Computed values

monoclinic zirconia, V_O⁰ defect (on the site with bonds of Zr 2.05, Zr 2.07, Zr 2.16 Å), q=0 by RPA+ on r2SCAN's orbitals (remark: this method missed its lab check) -> E_form vs. ½ O₂(g) 6.55 eV
θ-alumina, V_O⁰ defect (on the site with bonds of Al 1.75, Al 1.87, Al 1.87 Å), q=0 by HSE06 (remark: this method missed its lab check) -> E_form vs. ½ O₂(g) 6.77 eV
zircon-type hafnium silicate, V_O⁰ defect, q=0 by RPA+ on r2SCAN's orbitals (remark: this method missed its lab check) -> E_form vs. ½ O₂(g) 6.19 eV
rock-salt lithium iodide, Schottky pair of positive- and negative-ion vacancies by r²SCAN -> formation energy in the dilute limit (unbound, fully charged defects) 0.98 eV
rock-salt potassium fluoride, Schottky pair of positive- and negative-ion vacancies by RPA+ on r2SCAN's orbitals -> formation energy in the dilute limit (unbound, fully charged defects) 2.61 eV
rock-salt potassium hydride, Schottky pair of positive- and negative-ion vacancies by RPA+ on HSE06's orbitals -> formation energy in the dilute limit (unbound, fully charged defects) 1.97 eV
NaF, neutral F vacancy, rock-salt, charge 0, unpaired electrons: 1 by RPA+ on r2SCAN's orbitals (remark: not checked against measurements) -> E_form vs. ½ F₂(g) 7.00 eV
hexagonal lanthanum oxide, V_O⁰ defect (on the site with bonds of La 2.37, La 2.37, La 2.37, La 2.45 Å), q=0 by RPA+ on HSE06's orbitals (remark: this method missed its lab check) -> E_form vs. ½ O₂(g) 6.90 eV